Simulation summary

| crystal | space group | case | functional | remark | result |
|---|---|---|---|---|---|
| RbFeBr₄ | P4/mmm | - | r2SCAN meta-GGA | - | largest spin moment on one atom 3.785 μB |
| PtCoPd | I4mm | - | DFT (PBE) | - | density of states within about 0.2 eV of the Fermi level 1.012 states/eV per atom; mean Fermi velocity 3.668 10⁵ m/s; spin polarisation near the Fermi level -63.72 %; largest spin moment on one atom 2.010 μB |
| thallium hexachlorostannate | Fm-3m | +1.6% biaxial strain in the (110) plane, other dimensions held | DFT (PBE) | - | mean distance to the nearest neighbour 2.702 Å; shortest distance from Tl to its first shell of neighbours 3.503 Å; longest distance from Tl to its first shell of neighbours 3.859 Å |
| CuSnO₂ | P4mm | -1.2% biaxial strain in the (001) plane | DFT-LDA | doubtful | density of states within about 0.2 eV of the Fermi level 0.350 states/eV per atom |
| In7GaPSb7 | Cm | - | RPBE | doubtful: it includes the strain energy of another functional's geometry | energy of formation -0.12 eV per atom |
| InGaAlP3 | P3m1 | +2% biaxial strain in the (0001) plane | GFN1-xTB (tight binding) | - | volume 23.9 Å³ per atom |
| Fe2Co2PtNi3 | Pmm2 | -0.8% uniaxial strain along [100] | EAM (force field) | - | volume 11.4 Å³ per atom |
| Nb3Sn | Pm-3m | +1.2% shear strain between [001] and [110] | DFT (PBE) | - | density of states within about 0.2 eV of the Fermi level 1.041 states/eV per atom; energy relative to the unstrained cell 0.597 meV/atom; shear stress 0.843 GPa |